DFT results

r2SCAN with semicore states predicts that an O atom (bonded to 3 Ga at 1.87 to 1.96 Å) in a-InGaZnO4 (low density, 4.75 g/cc) (defect-free, quenched sample 7) (remark: such values missed their lab check; a learned potential made the glass) has a quadrupole coupling C_Q of ¹⁷O of 5.15 MHz.